DFT results

| crystal | space group | case | method | remark | surface formation energy [J/m2] |
|---|---|---|---|---|---|
| (131) Ti₆CN₅ surface | C2/m, No. 12 | - | r2SCAN | - | 1.6 |
| (001) Ba₈Bi₄O₃ surface | I4/mmm, No. 139 | - | r²SCAN+rVV10 | - | 0.3 |
| (101̄0) Sn₅W₈O₂₂ surface | P6₃/m, No. 176 | - | r2SCAN | - | 0.6 |
| (101̄3) Na₂Ag₄In₃ surface | P3̄m1, No. 164 | - | r2SCAN | - | 0.5 |
| α-Cu3V2O8 | P-1 | (1-10) surface | r²SCAN+U | - | 0.6 |
| (101) CaMnO₃ surface | Pnma, No. 62 | - | r²SCAN+U | may be polar | 1.5 |
| (112̄6) Ti₃N₂ surface | R3̄c, No. 167 | - | PBEsol | - | 2.6 |
| (010) Lu₇Ru₂Te₂ surface | Imm2, No. 44 | - | r2SCAN | - | 0.7 |
| (132) Hg₂ZnTe₃ surface | Imm2, No. 44 | - | r²SCAN+rVV10 | - | 0.3 |
| (310) TiGeO₄ surface | Cmmm, No. 65 | - | r²SCAN+rVV10 | - | 1.4 |
| (110) Ag₂TiO₃ surface | C2/c, No. 15 | - | r2SCAN | - | 0.7 |
| arsenopyrite (FeAsS) | - | (111̄) surface, NSP calculation | r²SCAN+rVV10 | - | 1.8 |
| (0001) Mn₄Sb₃Te surface | P6̄m2, No. 187 | - | r2SCAN | - | 0.5 |
| (010) Cs₂RuO₄ surface | Pnma, No. 62 | - | r²SCAN+rVV10 | - | 0.3 |
| (101̄7) Ti₁₃Co₈Al₉ surface | R3m, No. 160 | - | r2SCAN | - | 2.4 |
| (100) orthorhombic ZnSiN₂ surface | - | - | r2SCAN | - | 2.1 |
| (111) SiCCl₃F₃ surface | P2₁/c, No. 14 | - | r2SCAN | - | 0.0 |
| (411) Mg₈Tl surface | I4/mmm, No. 139 | - | r2SCAN | - | 0.7 |
| (101̄4) MgZrO₃ surface | R3c, No. 161 | - | r²SCAN+rVV10 | - | 1.9 |
| (110) Sr₅Al₃F₁₉ surface | I4/m, No. 87 | - | r2SCAN | - | 0.7 |
| (101̄0) Nb₂AlC MAX phase surface | P6₃/mmc, No. 194 | - | PBEsol | - | 2.4 |
| (121) Y₃Pt₂Ga₉ surface | Immm, No. 71 | - | r2SCAN | perhaps lowered by a distortion | 1.2 |
| (013) Cs₂AgVS₄ surface | Fddd, No. 70 | - | r2SCAN | - | 0.2 |
| ZnNiGe2O6 | C2/c | (010) surface | r2SCAN | - | 0.9 |